DFT results

With DD-PBE0 on HSE06 geometries, we obtain for substitutional Al on the In site in bixbyite diindium trioxide (charge +1, spin 1/2, on the In site with 6 O at a mean 2.19 Å, about C2 symmetry, nucleus: In with 6 O at 2.12 to 2.34 Å, 2.34 Å from the atom with the most spin, mean of 2 alike) (remark: the isotropic part lacks core polarization) an isotropic ¹¹⁵In hyperfine coupling a of -34.9 MHz and an axial ¹¹⁵In hyperfine coupling b (A∥ = a + 2b) of -1.45 MHz.
Calculations on Pt on Ga's site in InGaZnO4 (P2/m) (Ga and Zn ordered in rows, charge 0, spin 1/2, about Cs symmetry, nucleus: In with 6 O at 2.14 to 2.23 Å, 3.64 Å from the atom with the most spin, mean of 2 alike) with PBEsol on HSE06 geometries (remark: the isotropic part lacks core polarization) yield an isotropic ¹¹⁵In hyperfine coupling a of -7.65 MHz and an axial ¹¹⁵In hyperfine coupling b (A∥ = a + 2b) of 0.32 MHz.